crystal; space group; functional; result
AlCa3As3; Pnma, orthorhombic; DFT (r2SCAN); "electron density-of-states effective mass 0.54 m₀; effective density of states at the conduction band edge at 300 K 1e+19 per cm³; energy of the next conduction band above the lowest one 0.09 eV; effective mass (holes) 0.67 m₀; density of states effective mass of holes 0.90 m₀; Nv at 300 K 2.2e+19 per cm³"
delta-UGd6O12; -; DFT (r2SCAN); "main component Vzz of the EFG tensor at Gd -20.8 ×10²¹ V/m²; quadrupole asymmetry parameter for gadolinium 0.36; abs(CQ) for Gd 639 MHz; highest-frequency Gd NQR line 326 MHz"